First-principles data

According to LAK + Boltzmann transport with a constant mean free path, B2Mo3 (P4/mbm) (r2SCAN-relaxed structure) (remark: the same calculation in r2SCAN missed its lab check) has an apparent carrier density 1/(e·abs(⟨R_H⟩)) at 295 K of 5.73 ×10²² cm⁻³ and a carrier Hall mobility normalised to a mean free path of 1 nm at 295 K of 1.24 cm2/V·s.
At the DFT (r2SCAN) level, an Cu vacancy in the (311) surface of fcc Cu (unreconstructed surface) (remark: not checked against measurements) shows an E_form vs. bulk of 0.29 eV.
According to LAK ΔSCF on r2SCAN geometries, a Ga atom (neighbours O at 1.78, 1.79 and 1.82 Å; H at 1.71 Å; nearest metal In at 3.14 Å; 1.71 Å from the defect) at an O vacancy holding one H (charge +1; as H on metal; the missing O was bonded to 3 In and 1 Ga; nearest metals In at 2.0 Å, Ga at 2.0 Å, In at 2.7 Å, In at 3.3 Å and Ga at 3.6 Å) in amorphous phase of In-Ga-Zn-O with 2:1:1 cation stoichiometry (remark: not checked against measurements; a learned potential made the glass; without the cell's charged background, about 0.2 eV higher per unit of positive charge) has a ΔE_B(Ga 2p) with respect to the pristine-film Ga average of -0.11 eV.
According to scalar-relativistic ωB97M-V, the isolated neutral Mg–Ir diatomic system (lowest-lying state found, measured from the free-atom dissociation limit) (remark: not checked against measurements) has a pair potential V(r) at r = 0.25 Å of 8736.5 eV, a pair potential V(r) at r = 0.3 Å of 5571.5 eV, a pair potential V(r) at r = 0.35 Å of 3737.1 eV, a pair potential V(r) at r = 0.4 Å of 2607.5 eV, a pair potential V(r) at r = 0.45 Å of 1863.4 eV and a pair potential V(r) at r = 0.5 Å of 1351.0 eV.
According to DFT (r2SCAN), Pt_Si in alpha-quartz silica (remark: the spin is unsure) has a number of unpaired electrons (q = +2) of 0.0, a number of unpaired electrons (q = 0) of 2, a number of unpaired electrons (q = -1) of 1, a number of unpaired electrons (q = -2) of 0.0, a number of unpaired electrons (q = -4) of 0.0 and a local magnetic moment on the Pt atom in charge state 0, within its PAW sphere of 0.95 Bohr magnetons.
At the DFT (r2SCAN) level, Hf0.5Zr0.5O2:(Ga,Nb) in the polar Pca2₁ phase, on 12.5% and 12.5% of cation sites respectively (no applied stress, one SQS realization with cell contents Hf12Zr12Ga4Nb4O64) (remark: not checked against measurements) shows a theoretical band gap (counting any defect levels) of 3.58 eV.
At the DFT (r2SCAN) level, wurtzite AlN with Be on 16.7% of the cation sites and Hf on 16.7% of the cation sites (stress-free, one quasi-random Al32Be8Hf8N48 cell, uniform polarization reversal through the layered hexagonal structure) (remark: the same calculation in r2SCAN+rVV10 missed its lab check; real films switch at far lower fields) shows a forward intrinsic coercive field (maximum-slope estimate from the switching path) of 19.2 MV/cm and an intrinsic coercive field for backward switching, from the steepest slope of the energy path of 18.9 MV/cm.
According to HSE06 (relaxed in HSE06), oxygen vacancy in amorphous InGaZnO4 (cooling rate 270 K/ps) (remark: a learned potential made the glass; not checked against measurements; the RPA puts such levels lower in energy; some of its traps are shallow in r2SCAN, and may ionise in a larger cell) has a std. dev. of ε(+2/0) across sites, each charge state taken after any hop to lower energy of 0.36 eV.
At the hybrid DFT (HSE06) level, Se_O in baddeleyite-type hafnium oxide (at the O site with 3 Hf neighbors (average distance 2.08 Å), spin moment 0 μB in the +4 charge state and 1 μB in the +3 charge state, with the +4 charge state in a metastable structure) (remark: it has rearranged away from the named sites; one charge is never the lowest (negative U); such energies were too low in their lab check) shows an E_em for electron capture at q = +4 (vertical, if radiative) of 2.05 eV.
According to PBEsol on r2SCAN geometries, W interstitial in a-Ti37Al27C36 (relaxed from the largest voids, site-averaged) (remark: not checked against measurements; a learned potential made the glass) has a solution energy with bulk tungsten as the reference state of 0.66 eV.
At the transition-state theory with Eckart tunneling on ωB97M-V//ωB97X-D3(BJ) level, the gas-phase reaction Mo(CO)5 + SiH3OH → MoH(OSiH3)(CO)5 (second reactant: a molecular model of a lone silanol, in its smallest model; surface modeled: silica) (remark: not checked against measurements) shows a log10 of the ratio of reaction rate to collision rate at 100 °C in the high-pressure limit of -15.9, a log10 of the ratio of reaction rate to collision rate at 200 °C in the high-pressure limit of -13.7, a log10 of the ratio of reaction rate to collision rate at 300 °C in the high-pressure limit of -12.2 and a log10 of the ratio of reaction rate to collision rate at 400 °C in the high-pressure limit of -11.1.
At the harmonic transition-state theory on optB88-vdW//rev-vdW-DF2 level, the reaction Ta(NH2)Br* → Ta(NH2)* + Br* on N-terminated ε-TaN(10-11) (remark: the same calculation in rev-vdW-DF2 missed its lab check on barriers) shows a log₁₀ of the forward rate constant k_f (s⁻¹) at 200 °C of 7.2, a log₁₀ of the forward rate constant k_f (s⁻¹) at 300 °C of 8.3, a log₁₀ of the forward rate constant k_f (s⁻¹) at 400 °C of 9.1 and a log₁₀(k_−1/s⁻¹), reverse step, per site with θ = 1 for each reacting adsorbate, T = 300 °C of 9.6.
At the r2SCAN+rVV10 level, the band of the Al-O stretch of OH bonded to two Al and Hf (mixed with the skeletal bend at Al bonded to six O; motion of the slab's own bonds; one mode per cell) at the reacting site after the step O-H* + HfI4 → O-HfI3* + HI on hydroxylated α-Al2O3(0001) (15.3 bridging OH/nm²) (1.4 nm² per periodic cell) (remark: the product may have lower forms) shows a bond length averaged over the stretching bonds of 1.861 Å and a Cartesian spring constant between the bonded atoms along the internuclear axis of 6.8 eV/Å².
According to RPBE, diffusion of the interstitial O along the Σ3 (111)[1-10] symmetric tilt grain boundary in CsCl-type IrAl (remark: not checked against measurements) has a ΔE_m ([1-10]) of 0.53 eV, a ΔE_m ([11-2]) of 0.53 eV, a lowest-direction migration energy relative to bulk of 0.29 eV and a migration barrier in the easiest direction minus the bulk's, plus the segregation energy of -1.94 eV.
At the ωB97X-D3(BJ) level, gaseous GaMe(OH2)⁻ (doublet, in loosely held pieces, anion of: aqua(methyl)gallium) (remark: more diffuse functions might bind the anion more; the ion is at best metastable) shows a distance between the gallium and carbon atoms of 2.081 Å and a distance between the gallium and oxygen atoms of 3.463 Å.
According to hybrid DFT (HSE06), Bi_S in free-standing monolayer 2H-WS2 (remark: such sites, shapes and spins missed their lab check) has an overall spin moment when the charge is +1 of 2 Bohr magnetons, a shortest Bi–W bond length, charge state +1 of 2.94 Å, an atomic charge of Bi by Bader partitioning, total charge +1 of 0.48 e, an overall spin moment when the charge is 0 of 1 Bohr magnetons, a shortest Bi–W bond length, charge state 0 of 2.85 Å and an atomic charge of Bi by Bader partitioning, total charge 0 of 0.32 e.
According to B2GP-PLYP-D3(BJ)//ωB97X-D3(BJ), the gas-phase dissociative ionization e⁻ + CoCl2(OH2) → CoCl2 + H2O⁺ + 2 e⁻ (remark: not checked against measurements) has a thermochemical threshold at 0 K of 13.18 eV.
At the B2GP-PLYP-D3(BJ)//ωB97X-D3(BJ) level, gaseous AlMe2(OPh) (name: dimethyl(phenoxo)aluminium) (remark: not checked against measurements) shows a vertical ionisation energy (VIE) of 8.30 eV, an adiabatic ionization energy (AIE) of 7.89 eV, an adiabatic electron affinity EA_ad of 0.22 eV and an anion vertical electron detachment energy (VEDE) of 1.18 eV.
According to ωB97M-V//ωB97X-D3(BJ), neutral loss of OH on electron ionization of gaseous SiF(OH)3 (products: SiF(OH)2⁺ + OH + 2 e⁻) (remark: not checked against measurements) has a thermochemical threshold at 0 K of 13.23 eV.
According to rev-vdW-DF2, CO on Mo(110) in the presence of 7.1 nm⁻² of preadsorbed CO (slab cell with a surface area of 1.12 nm²) has an adsorbate net charge from Bader charge analysis of -0.63 e, a change in surface work function after adsorption of -0.06 eV and a highest-frequency harmonic mode of the adsorbate of 1722 cm⁻¹.
According to DFT (r2SCAN), a monolayer of SnSe isostructural with SnS (+4% equibiaxial strain, relaxation seeded with a polar structure) (remark: not checked against measurements) has a 2D normal stress along the armchair axis (tension positive, compression negative) of 0.97 N/m and a zigzag-direction 2D stress (positive in tension) of 1.77 N/m.
At the r2SCAN on HSE06 geometries level, Nb_i in silicon (charge 0, spin 1/2, about C3v symmetry, nucleus: Nb with 10 Si at 2.45 to 2.81 Å, part of the defect and with the most spin) (remark: sensitive to the k-mesh) shows a Voronoi atomic spin population ρ of 0.368 electrons.
At the ωB97M-V//ωB97X-D3(BJ) level, the electron-induced dipolar dissociation of gaseous MoSF4 into F⁻ and MoSF3⁺ (remark: not checked against measurements) shows a thermochemical threshold at 0 K of 9.62 eV.
At the ωB97M-V//PBE0-D3(BJ) in PySCF level, the gas-phase reaction Al(CH3CH(CH3)O)(N(CH3)2)2 → AlH(CH3CH(CH3)O)(N(CH3)2) + CH3NCH2 (remark: this method missed its lab check on main-group barriers) shows a ΔH‡_298 (single step) of 178.4 kJ/mol.
According to DFT (r2SCAN), amorphous ternary In-Ge-O oxide, In:Ge = 5:1 by atom count (remark: a learned potential made the glass; not checked against measurements) has an In–O bond length (mean) of 2.188 Å, a Ge–O bond length (mean) of 1.791 Å, a mean CN(In) of 5.57, a mean CN(Ge) of 4.30 and a mean CN(O) of 3.39.
At the r2SCAN-D4//ωB97X-D3(BJ) level, the electron-induced dipolar dissociation of gaseous SnH2F2 into F⁻ and SnH2F⁺ (remark: not checked against measurements) shows a thermochemical threshold at 0 K of 9.87 eV.
At the a collision-limit estimate on ωB97M-V//PBE0-D3(BJ) level, the gas-phase reaction CuCl(PEt3) → CuCl + PEt3 (remark: not checked against measurements; unsure, as CCSD(T) disagrees) shows a log10 k_∞ (s⁻¹), upper bound, 200 °C of -5.9, a log10 k_∞ (s⁻¹), upper bound, 300 °C of -1.7 and a log10 k_∞ (s⁻¹), upper bound, 400 °C of 1.2.
At the optB88-vdW//rev-vdW-DF2 level, dissociation of adsorbed SiBr3Cl into SiBr3* and Cl* on Si-terminated C54 TiSi2(111) (remark: not checked against measurements) shows a reaction energy E_rxn, non-interacting separate adsorbates of -0.79 eV.
At the LC-ωPBE-D3(BJ)/SMD//B3LYP-D4 level, the solution-phase reaction H2O + Si(OH)2(NHSiH3)(CH2SiH3) → SiH3(NH2) + Si(OH)3(CH2SiH3) (solvent: water) (1 M undissociated species in pure water, implicit solvent only) (remark: checked against only a few measurements) shows a ΔG_rxn at 25 °C of -32.0 kJ/mol.
At the harmonic transition-state theory on RPBE//rev-vdW-DF2 level, the reaction Ru(dmbd)(CO)3* → Ru(CH3C(CH)C(CH2)CH3)(CO)3* + H* on Ru(0001) precovered with 7.5 NH per nm² (1.59 nm² cell, dmbd: 2,3-dimethylbutadiene) (remark: may be too fast, as any rise to the separated fragments isn't counted; the reactant is unbound in this method, so this means little) shows a log₁₀ of the forward rate constant k_f (s⁻¹) at 200 °C of 6.4, a log₁₀ of the forward rate constant k_f (s⁻¹) at 300 °C of 7.7 and a log₁₀ of the forward rate constant k_f (s⁻¹) at 400 °C of 8.7.
At the PBEsol (partly with r2SCAN force constants) + T-matrix and Boltzmann transport level, W_Ga in gallium arsenide (charge state +1, 2 unpaired electrons, free-carrier scattering neglected, defect concentration 1 × 10²⁰ cm⁻³) (remark: the same calculation in r2SCAN missed its lab check on dopants that give free carriers; the defect's scattering is probably a little low; leaves out scattering by the defect's spin or reorientation) shows a phonon heat conductivity at a temperature of 200 K of 29.4 W/mK, a phonon heat conductivity at a temperature of 400 K of 16.6 W/mK and a phonon heat conductivity at a temperature of 600 K of 11.6 W/mK.
According to r2SCAN+rVV10, Mg_Sn in free-standing monolayer 1T-SnS2 has a charge state with the lowest formation energy at midgap E_F of 0.00 e.